Simulation summary

When Zr_Ru at the Σ3 (111)[1-10] STGB in CsCl-type RuAl (Ru substitutional site, 1.2 Å off the boundary plane, 1 solute/0.62 nm²) is calculated with r2SCAN (remark: not checked against measurements), the energy change on moving the solute from a substitutional site in bulk RuAl to the segregation site is -0.07 eV.

When W substituting for Ru at the coincidence interface of RuAl(110) with N-terminated TiN(111) (substituting on the most open Ru site, one solute atom per 1.64 nm², matched at 13:21 surface cells, rotated by 11.3°, TiN strained by 1.7% and -1.2%) is calculated with r2SCAN (remark: not checked against measurements; an idealized interface, with no sites tried inside the TiN), the energy change on moving the solute from a substitutional site in bulk RuAl to the segregation site is -0.48 eV.

We ran RPBE on Mg substituting for Al at the coincidence interface of RuAl(110) with O-terminated α-quartz SiO2(0001) (one solute atom per 1.26 nm², matched at 10:6 surface cells, rotated by 0°, SiO2 strained by 1.1% and -1%) (remark: not checked against measurements; an idealized interface, with no sites tried inside the SiO2; the partner has distorted; the host has moments that may be an artifact; the interface was relaxed in a higher electronic state) and found that its solute segregation energy to the energetically preferred site from a substitutional site in bulk RuAl (negative if bound) is -2.19 eV.

We ran RPBE on Al-site P at the commensurate RuAl(110)/TaN(0001) heterointerface, with TaN in the WC structure type and Ta-terminated (A = 1.51 nm² per solute, coincidence lattice of 6:10 surface meshes, azimuthal rotation 24.7°, TaN strained by 1.6% and -0.5%) (remark: not checked against measurements; an idealized interface, with no sites tried inside the TaN) and found that its solute segregation energy to the energetically preferred site from a substitutional site in bulk RuAl (negative if bound) is -0.62 eV.